Computed values

Calculations on TaB2F8 [C2/m] with r2SCAN+D3(BJ) yield a V/N of 14 Å³ per atom.
Calculations on cubic CrNb₃C₄ [Pm3̄m, No. 221] with AM05 (remark: doubtful: it includes the strain energy of another functional's geometry) yield an enthalpy of formation of -0.4 eV/atom.
Calculations on Ir2Ni2GeSi [P4mm] with MACE-MPA-0 (machine-learned potential) (remark: without LO-TO splitting) yield a highest Γ-point phonon frequency of 375 cm-1.
Calculations on stannite copper cadmium tin sulfide [I4̄2m, No. 121] (ε_[100] = +1.2%, uniaxial) with r2SCAN meta-GGA yield a softest optical mode frequency at q = 0 (negative if unstable) of 59.89 cm-1.
Calculations on 2H-YCuO2 [P63/mmc] (+0.5% biaxial strain in the (0001) plane) with BLYP yield a V/N of 16 Å³ per atom.
With GGA-PBEsol, we obtain for Na2Au2Ba2Te3Se [P1] an enthalpy of formation of -1.0 eV/atom.
With r2SCAN meta-GGA, we obtain for triclinic ordered BaSi₀.₇₅Ge₀.₂₅O₃ [P1, No. 1] a hole conductivity effective mass (directional harmonic mean) of 4.042 mₑ, a polycrystalline shear modulus in the Voigt-Reuss-Hill approximation of 29.74 GPa, a Young's modulus (Voigt–Reuss–Hill average) of 76.52 GPa, a highest zone-center phonon frequency of the computed cell of 1021 cm-1, an energy relative to the composition-weighted average of BaSiO₃ and BaGeO₃ in their P212121 forms of 2.003 meV/atom and a Poisson's ratio (Hill) of 0.287.
With r2SCAN meta-GGA, we obtain for tetragonal GaIn₅As₆ [P4̄m2, No. 115] a V/N of 27 Å³ per atom.
Calculations on hcp magnesium [P6₃/mmc, No. 194] with r2SCAN meta-GGA yield a density of states N(E) averaged over approximately EF ± 0.2 eV of 0.361 states/eV per atom, a Fermi velocity averaged over the Fermi surface of 9.310 10⁵ m/s, a direction-averaged ωp of 7.350 eV, an intraband plasma energy for polarisation parallel to the basal plane of 7.195 eV, a c-axis Drude plasma frequency of 7.652 eV and a (ρλ)_avg over directions of 10.39 10⁻¹⁶ Ω m².
Calculations on monoclinic W₅MoNb₄Ta₂ [Cm, No. 8] with SevenNet-l3i5 (machine-learned potential) yield a highest zone-center phonon frequency of the computed cell of 226.5 cm-1 and an energy relative to the composition-weighted average of TaNb₂Mo₃ and TaNb₂W₃ in their P2/m forms of 0.441 meV/atom.
With SevenNet-0 (machine-learned potential), we obtain for rhombohedral Sn₃NO₄F₃ [R3, No. 146] a polycrystalline shear modulus in the Voigt-Reuss-Hill approximation of 6.72 GPa, a Young's modulus (Voigt–Reuss–Hill average) of 17.12 GPa, an elastic stiffness constant C11 of 26.33 GPa, an elastic stiffness constant C12 of 10.65 GPa, an elastic stiffness constant C13 of 4.96 GPa and an elastic stiffness constant C33 of 21.49 GPa.
With GGA-PBEsol, we obtain for tetragonal In₃AgRh₂ [P4/mmm, No. 123] a softest optical mode frequency at q = 0 (negative if unstable) of 59.32 cm-1, a basal-plane resistivity due to electron-phonon scattering at 300 K of 20.13 micro-ohm cm, a phonon contribution to the c-axis resistivity at 300 K of 15.64 micro-ohm cm, an electron-phonon coupling strength λ of 0.401 and an electron mean free path (EMFP) at 300 K of 8.530 nm.
With RPA@r2SCAN, we obtain for rhombohedral Bi₂CaS₄ [R3̄m, No. 166] an enthalpy of formation of -1.0 eV/atom.
Calculations on tetragonal CuAg₂RbS₂ [I4/mmm, No. 139] with GGA-PBEsol (remark: doubtful: the gap is so narrow that the bands may be inverted) yield a hole conductivity effective mass (directional harmonic mean) of 0.765 mₑ.
Calculations on orthorhombic SnH₃Cl [Cmc2₁, No. 36] (at 4 GPa) with DD-r2SCANH yield a calculated minimum direct energy gap of 6.787 eV.
Calculations on tetragonal TaNa₂RbSe₄ [I4̄2m, No. 121] with GGA-PBEsol yield a hole conductivity effective mass (directional harmonic mean) of 1.016 mₑ, an elastic stiffness constant C11 of 39.77 GPa, an elastic stiffness constant C12 of 15.35 GPa, an elastic stiffness constant C13 of 11.48 GPa and an elastic stiffness constant C33 of 21.80 GPa.
Calculations on TiTaHfRu3 [P3m1] (on the lattice of TiTaNbRu3) with r2SCAN meta-GGA yield a resistivity ρ at 300 K of 22 micro-ohm cm.
With vdW-DF3-opt1, we obtain for trigonal NbVZrN₃ [P3m1, No. 156] a density of states N(E) averaged over approximately EF ± 0.2 eV of 0.600 states/eV per atom.
With MS0, we obtain for rhombohedral RhNiF₆ [R3̄, No. 148] (biaxially strained by +1.2% in the (0001) plane) a net spin moment of 0.4 Bohr magnetons per atom.
With r2SCAN meta-GGA, we obtain for AuAlS2 [C2/c] (-1.5% biaxial strain in the (001) plane) a maximum first-shell Al–neighbour separation r_max of 2.460 Å and a (001) out-of-plane strain of 1.647 %.
Calculations on monoclinic Ge₃S₅Se [Cm, No. 8] with r2SCAN+D3(BJ) (remark: without LO-TO splitting) yield a highest Γ-point phonon frequency of 389 cm-1.
With GW (G₀W₀@r2SCAN), we obtain for tetragonal In₂NaClBr₂ [I4/mmm, No. 139] a calculated band gap of 3.1 eV.
Calculations on tetragonal Al₂PdZr₂ [P4/mbm, No. 127] with HSE06 hybrid DFT (remark: doubtful: it includes the strain energy of another functional's geometry) yield an enthalpy of formation of -0.7 eV/atom.
Calculations on hexagonal CuLuO₂ [P6₃/mmc, No. 194] with optB88-vdW yield a softest optical mode frequency at q = 0 (negative if unstable) of 37.78 cm-1.